Calculated properties

formula, system, method, result
"transition state (TS) of Pt(PF₃)₃ + N₂O → PtO(PF₃)₃ + N₂, a gas-phase oxygen transfer", "triplet path, step 1 of 2", ωB97X-D3(BJ), magnitude of the imaginary vibrational frequency 680 cm⁻¹; additional inter-reactant Pt–N bond distance 3.37 Å; order of the additional platinum-nitrogen bond between the two reacting species from Mayer analysis 0.13; q_Hirshfeld (first reactant fragment) 0.18 e; spin density summed over the first reactant's atoms 1.59
transition state of the gas-phase protolysis Ni(CH2CHCH2)Cp + H2O2 → Ni(OOH)Cp + CH3CHCH2, triplet path, ωB97X-D3(BJ), magnitude of the imaginary vibrational frequency 1211 cm⁻¹; q_Hirshfeld (first reactant fragment) 0.05 e; spin density summed over the first reactant's atoms 1.90